formula & system & functional & remark & Ru 3d5/2 BE shift from the substrate signal [eV] \\
\hline
bare RuAl(110) & Ru atom (bonded to 7 C, and to 2 Al of the surface) of intact adsorbed tricarbonyl(2,3-dimethylbutadiene)ruthenium, coverage 1.00 per nm² & PBEsol ΔSCF on r²SCAN+rVV10 geometries & its lab check passed, but had no case like this; at best metastable, as a reacted form is lower; less sure for a transition metal in a compound & 1.52 \\